Simulation summary

Task: estimate the PBEsol ΔSCF on r2SCAN+rVV10 geometries result for a surface O atom (bonded to H and Si; 0.8 Å below the adsorbate-free surface's top heavy atom) beside reacted acetylacetone (enol) (split into C5H7O2 (on Si) and H (on O)) on dried amorphous SiO2, with strained, exposed Si and 1.4 free OH per nm² (coverage 0.69 per nm²) (remark: its lab check passed, but had no case like this; one small patch, and a learned potential made the glass; the surface is metastable, as it has a lower form; other products may be lower).
Answer: core-level O 1s binding energy (from the vacuum level of the adsorbate-free surface, calibrated to one measured line) 538.32 eV and core-level O 1s binding-energy shift (relative to the substrate's own line) 0.14 eV

Task: estimate the PBEsol ΔSCF on r2SCAN+rVV10 geometries result for a surface O atom (bonded to 2 Hf, and to Mo of the adsorbate; 0.1 Å above the adsorbate-free surface's top heavy atom) beside reacted MoO2Cl2 (split into ClMoO2 (on Hf and O) and Cl (on Hf)) on bare monoclinic HfO2(001) (coverage 0.95 per nm²) (remark: its lab check passed, but had no case like this; the surface is metastable, as it has a lower form; other products may be lower).
Answer: core-level O 1s binding energy (from the vacuum level of the adsorbate-free surface, calibrated to one measured line) 536.42 eV and core-level O 1s binding-energy shift (relative to the substrate's own line) 0.23 eV

Task: estimate the r2SCAN ΔSCF on r2SCAN+rVV10 geometries result for a surface O atom (bonded to 3 Al; accepting an H bond from O; 2.9 Å below the adsorbate-free surface's top heavy atom) beside intact adsorbed AlHMe2 on amorphous Al2O3 with 7.2 OH per nm² (coverage 0.90 per nm²) (remark: its lab check passed, but had no case like this; one small patch, and a learned potential made the glass; the surface is metastable, as it has a lower form; a bond of the surface opens).
Answer: core-level O 1s binding energy (from the vacuum level of the adsorbate-free surface, calibrated to one measured line) 535.90 eV, core-level O 1s binding-energy shift (relative to the substrate's own line) -0.13 eV, initial-state part of the O 1s shift (relative to the substrate's own line) -0.20 eV and final-state (screening) part of the O 1s shift (relative to the substrate's own line) 0.07 eV